Compound	Space group	Case	Theory	Remark	Core-level Ca 2p binding-energy shift (relative to the perfect crystal) [eV]	Initial-state part of the Ca 2p shift (relative to the perfect crystal) [eV]	Final-state (screening) part of the Ca 2p shift (relative to the perfect crystal) [eV]
CaF2	Fm-3m	vacancy of Ca next to interstitial H, charge -1, atom: Ca with 8 F at 2.25 to 2.41 Å, 3.8 Å from the defect	r2SCAN ΔSCF	such values missed their lab check, which had only other elements	-0.70	-0.70	0.00